Simulation summary

We ran r²SCAN+rVV10 on Se2Te in C2 and found that its net moment is 0.0 μB per atom.

We ran r²SCAN+D4 on SiH2F2·H2O in P2_1 and found that its net moment is 0.0 μB per atom.

When CrO4Th in I4_1/amd is calculated with r²SCAN+U+rVV10, the net moment is 0.0 μB per atom.

We ran DFT-PBE on skutterudite NiP3 and found that its net moment is 0.0 μB per atom.

We ran DFT (r2SCAN) on CrMoO7Sr in Aem2 and found that its net moment is 0.0 μB per atom.

When F6HgPdRb2 in P4/mbm is calculated with DFT (r2SCAN), the net moment is 0.0 μB per atom.

We ran r²SCANh on B12Be5 in P1 and found that its net moment is 0.0 μB per atom.

We ran r²SCAN+rVV10 on F6PbTh in Pmma and found that its net moment is 0.0 μB per atom.